## nickel gallium germanide Ni3Ga2Ge (space group Imma)
DFT-r2SCAN results
enthalpy of formation: -0.37 eV atom⁻¹

## ordered Ga0.75Al0.25N (space group P3m1)
DFT-HSE06 results
enthalpy of formation: -0.79 eV atom⁻¹

## calcium aluminum carbide CaAlC2 (space group P-1)
r2SCAN+rVV10 results
atomic volume: 13.1 Å3/atom

## Na3CoO(CO3)2 (space group P-1)
r2SCAN+U results
calculated Eg^dir: 2.18 eV

## copper chromium vanadium sulfide Cu2CrV3S8 (space group R-3m), (01-15) surface
r2SCAN+rVV10 results
E_surf: 0.92 J m-2

## palladium scandium oxide PdSc2O4 (space group P21/c)
DFT-r2SCAN results
D_calc: 5.34 g/cm^3
formation energy with respect to competing phases: 69 meV atom⁻¹
energy of cohesion: 6.21 eV atom⁻¹

## lithium manganese aluminum boride Li2Mn3Al3B16 (space group P6/mmm)
DFT-r2SCAN results
max. atomic moment: 3.19 μB
magnetic polarization J: 0.00 T
spin polarization ratio at the Fermi energy (absolute value): 0.00 %
min(E_non-FM) − EFM: -40 meV per magnetic atom

## rubidium titanium arsenide RbTi2As2 (space group I4/mmm)
DFT-r2SCAN results
D_calc: 4.17 g/cm^3
energy of cohesion: 4.00 eV atom⁻¹
Fermi-level density of states: 0.61 per eV per atom

## Th3Ni3Bi4 (space group R3m)
DFT-r2SCAN results
enthalpy of formation: -0.47 eV atom⁻¹

## Mn3B7O13I (space group F-43c)
r2SCAN+U results
incompressibility: 159 GPa

## molybdenum fluoride MoF4 (space group C2/c)
r2SCAN+U+rVV10 results
D_calc: 4.35 g/cm^3
formation energy with respect to competing phases: 13 meV atom⁻¹

## Li3Be2(PO4)F4 (space group I-4)
DFT-r2SCAN results
D_calc: 2.48 g/cm^3
formation energy with respect to competing phases: 43 meV atom⁻¹
energy of cohesion: 5.16 eV atom⁻¹